Simulation summary

compound & functional & shortest film–substrate distance [Å] & dipole-induced potential shift at the interface [eV] \\
\hline
YP(100) (Fm-3m)/CuInTe₂(001) (I-42d) & r²SCAN+rVV10 & 2.49 & -1.53 \\
Hf(10-10) (P6₃/mmc)/CdO(100) (Fm-3m) & r²SCAN+rVV10 & 1.97 & 0.53 \\